{"formula": "SiCH3* + H* → CH4* + Si* on tetragonal MoSi2 (112), Si-terminated surface", "xc": "harmonic transition-state theory on rev-vdW-DF2", "remark": "this method missed its lab check on barriers; the surface itself rearranges", "log10(k_f/s⁻¹) at 200 °C, per site at unit coverages": -9.0, "log10(k_f/s⁻¹) at 300 °C, per site at unit coverages": -5.1, "log10(k_f/s⁻¹) at 400 °C, per site at unit coverages": -2.3, "log10 of the site-normalized backward rate constant in s⁻¹ at unit coverages, 300 °C": -4.4}
{"formula": "amorphous Ta2O5 with 4.7 OH groups per square nanometer", "case": "reaction O-Hf(C5H5)(NMe2)2* + H2O → O-Hf(C5H5)(NMe2)(OH)* + HNMe2 (co-reactant's ligand exchange; following O-H* + HfCp(NMe2)3 → O-Hf(C5H5)(NMe2)2* + HNMe2; the grafted Hf is bonded to one O of the surface), slab model with a 1.27 nm² lateral cell", "xc": "transition-state theory on ωB97M-V//r²SCAN+rVV10", "remark": "r2SCAN+rVV10 missed its lab check on barriers; a higher saddle may lie on the way; a lower path may exist; one patch of a glass that a learned potential made; the barrier may be largely the molecule's release from another site; the products lie above the transition state", "log10 k_ads→TS (k in s⁻¹) at 300 °C": 7.1, "log10 k_ads→TS (k in s⁻¹) at 400 °C": 7.8}
{"formula": "IrCp adsorbed on Ir(211)", "xc": "r²SCAN+rVV10//rev-vdW-DF2", "remark": "the same calculation in rev-vdW-DF2 missed its lab check", "formation energy referenced to solid Ir and gas-phase CH4 and H2 [eV]": 4.12}
{"formula": "a-Si3N4 slab terminated by NH2 (4.3 nm⁻²) and NH (4.3 nm⁻²)", "case": "reaction N-H* + MoCl5 → N-MoCl4* + HCl at a full inhibitor layer of pinacolborane (bound by HBpin + H* → BC6H12O2* + H2; 1.7 per nm²), 1.16 nm² supercell, gas pressure 10 Pa", "xc": "transition-state theory on rev-vdW-DF2//r²SCAN+rVV10", "remark": "not checked against measurements; its edge-sharing tetrahedra may be unusually reactive; one patch of a glass that a learned potential made; other bonds change too; the slab has a lower form; with estimated vibrations", "log10 of the net rate per site in s⁻¹ at 250 °C, ignoring competing reactions": -3.2, "log10 of the net rate per site in s⁻¹ at 400 °C, ignoring competing reactions": -2.8, "log10 of the net rate per site in s⁻¹ at 550 °C, ignoring competing reactions": -2.5}
{"formula": "MgO", "case": "Sn_Mg, charge 0, atom: Mg with 6 O at 1.97 to 2.12 Å, 4.3 Å from the defect", "xc": "DFT-r2SCAN", "Mg Bader charge q (ground state) [e]": 1.66, "Δq_Bader(Mg) relative to the pristine bulk [e]": -0.01}
{"formula": "SiMe3F adsorbed on bare α-Al2O3(0001)", "case": "undissociated, 0.73 molecules/nm²", "xc": "r²SCAN+rVV10", "remark": "at best metastable, as a reacted form is lower in r2SCAN+rVV10", "shortest interfacial F-Al bond, adsorbate F to substrate Al [Å]": 1.85, "largest change in d(Si–F) from the free to the adsorbed molecule [Å]": 0.093, "largest change in d(Si–C) from the free to the adsorbed molecule [Å]": -0.017}
{"formula": "pristine tungsten (110) substrate", "case": "surface W atom (bonded to H and 10 W; level with the adsorbate-free surface's top heavy atom; one of 3 alike) beside adsorbed atomic H, adsorption density 0.88 nm⁻²", "xc": "r²SCAN on r²SCAN+rVV10 geometries", "ground-state QTAIM charge of W [e]": 0.08, "q_Bader(W) with the core hole (hole charge included) [e]": -0.49, "spread of initial-state W 4f7/2 binding-energy shifts over like sites (maximum minus minimum) [eV]": 0.07}
{"formula": "amorphous In-Ga-Zn oxide (In:Ga:Zn = 1:1:2)", "case": "Zn atom (bonded to 4 O; 3.65 Å from the defect) at interstitial H (charge +1; as a hydroxyl; nearest metals Zn at 2.4 Å, Zn at 2.6 Å, Zn at 2.9 Å, In at 2.9 Å and In at 3.4 Å)", "xc": "DFT-r2SCAN", "remark": "not checked against measurements; a learned potential made the glass; without the cell's charged background, about 0.2 eV higher per unit of positive charge; with the core hole its sign may differ", "Zn 1s binding energy shift in the initial-state approximation, relative to the Zn mean in the pristine film [eV]": -0.44, "initial-state contribution to the Zn 1s binding energy shift, referenced to the same atom with no defect present [eV]": 0.11}
{"formula": "GaNi", "sg": "Pm-3m", "case": "slip on (100) with slip vector [001]", "xc": "PBEsol on r²SCAN geometries", "remark": "not checked against measurements", "unstable SFE with out-of-plane relaxation only [mJ/m²]": 813}
{"formula": "ligand substitution in water ([Au(H2O)2]⁺ + C3H4N2 ⇄ [Au(C3H4N2)(H2O)]⁺ + H2O)", "case": "ligand, in any protonation state: pyrazole", "xc": "r²SCAN-D4/SMD//B3LYP-D4 with 12 explicit outer waters", "remark": "the same calculation in ωB97M-V/SMD missed its lab check; the method's mean absolute error on like measurements is 1.9 log units", "log10 of the complex formation constant at 25 °C": 9.8}
{"formula": "Gd-doped wurtzite AlN with Gd on 8.33% of cation sites", "case": "film orientation (0001), biaxial strain +2%, one Al44Gd4N48 SQS, switching path: uniform, via layered hexagonal", "xc": "r²SCAN+rVV10", "remark": "4f levels left out", "saddle-point volume per cation site [Å3]": 20.09, "lattice parameter ratio c/a of the transition-state structure": 1.374, "calculated band gap (at the transition state) [eV]": 2.88}
{"formula": "reaction Co(CH2CHCH2)* → Co* + CH2CHCH2* on Co/Si-terminated CoSi(100) precovered with 15.4 Si per nm²", "case": "slab area 1.17 × 10⁻¹⁴ cm² per cell", "xc": "rev-vdW-DF2", "remark": "this method missed its lab check on clean surfaces' barriers; the surface itself rearranges; the layer rearranges into a higher form than its reference, and a lower one may exist", "activation energy (E_a) relative to the adsorbed reactant state [eV]": 0.91, "activation energy of the reverse reaction from the separately adsorbed products [eV]": 2.17, "coverage-induced shift of the transition-state energy from its clean-surface value, both relative to the gas phase [eV]": -1.11}
{"formula": "Co", "sg": "Fm-3m", "case": "freestanding (111) thin film (t = 1.4 nm), thickness of 7 atomic planes", "xc": "RPBE on rescaled PBEsol geometries", "remark": "not checked against measurements", "energy per atom relative to the bulk crystal at 0 K [eV per atom]": 0.181, "energy relative to bulk, normalised to the nominal surface area (T = 0 K) [J m⁻²]": 1.86}
{"formula": "amorphous InGaZnO4 of low density (5.53 g/cm³)", "case": "In atom (neighbours O at 2.08, 2.12, 2.12, 2.19, 2.24 and 2.60 Å; nearest metal Ga at 3.12 Å), defect-free, quenched sample 3", "xc": "DFT-r2SCAN", "remark": "not checked against measurements; a learned potential made the glass", "In 1s binding energy shift in the initial-state approximation, relative to the In mean in the pristine film [eV]": 0.24}
{"formula": "interstitial H near the interface of monoclinic HfO2(001) on amorphous SiO2", "case": "0.5 Å into the amorphous SiO2 from interface 1, bonded to 1 O at charge +1, bonded to 2 Hf at charge -1, Fermi level at the VBM of monoclinic HfO2, against H2 molecules", "xc": "DFT-r2SCAN", "remark": "one site in one model; its depth differs with its charge; not checked against measurements", "formation energy of the defect with charge q = -1 [eV]": 4.02}
{"formula": "monoclinic HfO2", "sg": "P21/c", "case": "N on O's site next to Sc on Hf's site, charge +1, at a 3-fold site of O, C1 symmetry", "xc": "PBEsol at r²SCAN's lattice", "N–O bond length at the defect [Å]": 1.388}
{"formula": "bare, unpassivated (100) TiN", "case": "F atom (in F5Mo; bonded to Mo) of the adsorbed product of the step MoF6 → MoF5* + F*, adsorption density 0.86 nm⁻²", "xc": "r²SCAN on r²SCAN+rVV10 geometries", "remark": "the program warned about the relaxation's electronic state; may be in another magnetic state; the product may have lower forms", "ground-state QTAIM charge of F [e]": -0.62}
{"formula": "amorphous sp²-BN", "case": "reaction B-N + HF → B-F + H-N of one molecule with one B-N bond, attack on the B of an BN3 unit at one 1.46 Å bond chosen for a low saddle point, leaving N shared by 3 B at 95° and 139° to that bond", "xc": "rev-vdW-DF2 on r²SCAN+rVV10 geometries", "remark": "barely checked against measurements; the glass is a bond-switching model; probably about 0.2 eV too low, to judge by coupled cluster on molecules; the highest of 2 saddles; next to no barrier is left with zero-point energy", "ΔE‡ relative to the molecule's lowest minimum beside the bond [eV]": 0.02}
{"formula": "GaN", "case": "Os_Ga, total magnetic moment 0 μB for q = +1 and 1 μB for q = 0", "xc": "DFT-HSE06", "remark": "such barriers missed their lab check, and real ones can be far lower", "electron capture barrier E_b (classical, CCD, initial charge state q = +1) [eV]": 0.03, "electron capture barrier from Marcus theory (initial charge state +1) [eV]": 0.03, "height of the crossing point above the initial-state minimum in the configuration coordinate diagram, hole capture at q = 0 [eV]": 2.11, "Marcus hole-capture barrier, q = 0 [eV]": 1.94}
{"formula": "CuMg2", "sg": "Fddd", "case": "(010)-oriented top face, current lying in the (010) plane and normal to [100], single-crystalline, specularity p = 0, setting with a < b < c", "xc": "r²SCAN + a Boltzmann size-effect model", "remark": "not checked against measurements; its bulk resistivity comes from a calculation that missed its lab check", "thin-film resistivity at 295 K and 5 nm thickness [μΩ-cm]": 23.3, "thin-film resistivity at 295 K and 10 nm thickness [μΩ-cm]": 16.3, "thin-film resistivity at 295 K and 20 nm thickness [μΩ-cm]": 12.1}
{"formula": "gas-phase ligand exchange Ir(acac)(CO)2 + AlCl3 → IrCl(CO)2 + Al(acac)Cl2", "case": "acac: acetylacetonate", "xc": "PW6B95-D3(BJ)//ωB97X-D3(BJ)", "remark": "not checked against measurements", "ΔH_TS (298 K, singlet, step 2 of 2, vs. separated reactants) [kJ mol⁻¹]": -129.8}
{"formula": "nickel (111) surface, bare before adsorption, with 14.4 × 10¹⁴ H atoms/cm² adsorbed", "case": "removal of one surface atom as Ni(g), periodic surface cell, 0.62 nm² in area", "xc": "rev-vdW-DF2//r²SCAN+rVV10", "remark": "not checked against measurements; an upper bound; its electronic state is in doubt", "energy required for removal at the least strongly held site found, any ligands being taken from the surface [eV]": 5.90}
{"formula": "unimolecular decomposition of IrF(NH2)(g) to Ir(NH2)(g) and F(g)", "xc": "ωB97M-V//ωB97X-D3(BJ)", "remark": "not checked against measurements; a ground state's spin is unsure", "ΔE_diss(0 K) [eV]": 4.68}
{"formula": "gas-phase reaction SnMe3(NEtMe) → SnMe2(NEtMe) + Me", "xc": "a collision-limit estimate on CCSD(T)//PBE0-D3(BJ)", "remark": "not checked against measurements", "log10 of the upper limit to the high-pressure-limit rate constant (s⁻¹) at 200 °C": -12.3, "log10 of the upper limit to the high-pressure-limit rate constant (s⁻¹) at 300 °C": -6.9, "log10 of the upper limit to the high-pressure-limit rate constant (s⁻¹) at 400 °C": -3.2}
{"formula": "aqueous conversion of [Zr(NH2O)(OH)(H2O)5]²⁺ (distorted dodecahedral, singlet, ligand bound by 1 O on N and 1 amine N) to [Zr(NH2OH)(OH)2(H2O)3]²⁺ (octahedral, singlet, ligand bound by 1 O on N, protonated at amine N)", "case": "balanced by liquid water; ligand, in any protonation state: hydroxylamine", "xc": "r²SCAN-D4/SMD//B3LYP-D4 with no outer waters", "remark": "not checked against measurements", "standard Gibbs energy difference (products − reactants) at 25 °C [kJ mol⁻¹]": 9.4}
{"formula": "SiH2(NHtBu)2 adsorbed on Ge(100)-(2×1), with one Cl on each dimer atom", "case": "undissociated, 0.39 molecules/nm²", "xc": "RPBE-D3//r²SCAN+rVV10", "remark": "not checked against measurements", "E_ads (negative for stable adsorption) [eV]": -0.47}
{"formula": "aqueous cleavage of the Ta-O bond of TaO(OH)2-OTaO(OH)2 (a cluster model of Ta2O5) by oxalic acid", "case": "3 further explicit waters, etchant at 1 mol/L", "xc": "LC-ωPBE-D3(BJ)/SMD//B3LYP-D4", "remark": "this method missed its lab check; includes the metal's uptake of water; the metal may hold too few waters; forms with a further bridge, which can be much lower, were left out", "free energy of the pre-reaction complex with respect to the isolated reactants at 25 °C [kJ mol⁻¹]": -67.8, "Gibbs free energy of the product complex relative to the separated reactants at 25 °C [kJ mol⁻¹]": -94.7}
{"formula": "the aqueous equilibrium [CoF5(H2O)]²⁻ ⇌ [CoF5(OH)]³⁻ + H⁺", "xc": "ωB97M-V/SMD//B3LYP-D4 with no outer waters and a literature proton hydration energy", "remark": "this method missed its lab check; the method's mean absolute error on like measurements is 4.1 log units; a species may have a lower form", "−log K_a at 25 °C": 14.1, "ΔG° of reaction at 25 °C [kJ mol⁻¹]": 80.4}
{"formula": "the gas-phase dissociative electron attachment e⁻ + SiH(NEt2) → SiH + NEt2⁻", "xc": "B2GP-PLYP-D3(BJ)//ωB97X-D3(BJ)", "remark": "not checked against measurements", "0 K thermochemical limit for the reaction [eV]": 3.37}
{"formula": "iridium cluster (n = 2) on a bare AlN(10-10) substrate", "case": "lowest in energy among the heaped or upright isomers", "xc": "r²SCAN+rVV10", "closest Ir···Ir contact within the cluster [Å]": 2.27, "nearest-neighbor distance to a surface N atom [Å]": 2.22, "Σq_Bader over the cluster atoms [e]": -0.54, "Σm_Hirshfeld over the cluster atoms (spin only) [Bohr magnetons]": 2.0, "energy to detach the cluster from the support with its shape held frozen (positive if bound) [eV]": 4.07}
{"formula": "gas-phase dissociative electron attachment e⁻ + Mo(iPrCp)2H2 → Mo(iPrCp)H2 + iPrCp⁻", "xc": "PBE0-D3(BJ)//ωB97X-D3(BJ)", "remark": "not checked against measurements", "0 K thermochemical limit for the reaction [eV]": 3.25}
{"formula": "cyclo[C(CH2CH3)(O)CHCHCHCHCH]* → cyclo[C(CH2CH3)(O)CCHCHCHCH]* + H* on Mo(321)", "xc": "rev-vdW-DF2", "remark": "not checked against measurements", "ΔE_rxn (species adsorbed separately) [eV]": -0.31}